DFT results

Compound	Space group	System	Functional	Remark	Result
Sr2HfZrN4	C2/m	+3% uniaxial strain along [100]	HSE06@PBE	-	computed direct gap E_g,dir 1.580 eV
Ca2MnZn2Ga9	C222	-	DFT (PBE)	-	average volume per atom 18.9 Å³ per atom
HfNb3N4	Imm2, orthorhombic	+3% biaxial strain in the (100) plane	r2SCAN meta-GGA	-	longest Hf bond length in the first coordination shell 2.297 Å; strain along the (100) plane normal -1.697 %
ordered KI0.5Br0.5	P4/mmm, tetragonal	-	LAK	without LO-TO splitting	ω_max(Γ) 145 cm^-1
AgAuF4	I4/mcm, tetragonal	on the lattice of NaAuF4	PBE+D3(BJ)	-	direction-averaged hole mass m_h (harmonic mean) 3.032 m_e
ordered Mg0.5Cd0.5Ca4Se5	P3m1, trigonal	-	MACE-MPA-0 (machine-learned potential)	-	frequency of the lowest Γ-point optical mode (negative values denote imaginary frequencies) 26.66 cm^-1
Mn2FeCo	Pmm2, orthorhombic	-	MACE-MPA-0 (machine-learned potential)	-	formation energy from the elements 0.01 eV atom⁻¹
ordered PbBr0.5I1.5	P3m1, trigonal	-	SevenNet-l3i5+D3(BJ) (machine-learned potential)	without LO-TO splitting	ω_max(Γ) 121 cm^-1
ordered CoS0.5Se0.5	C222, orthorhombic	on the lattice of Fe2SSe	DFT-LDA	-	D(E) averaged from about 0.4 eV below to about 0.4 eV above E_F 1.198 states/eV per atom; maximum site-projected spin moment 1.041 μB
RhAl3	Pm-3m, cubic	-2% uniaxial strain along [111]	PET-OMat-S (machine-learned potential)	-	frequency of the lowest Γ-point optical mode (negative values denote imaginary frequencies) 116.9 cm^-1
PtZrTiS6	-	2D form, on the lattice of HfZrTiS6	DFT-LDA	-	CBM depth below vacuum 5.63 eV
SrAl2SnO6	I-42m, tetragonal	-	DFT (PBEsol)	-	conduction-band effective mass 0.31 m_e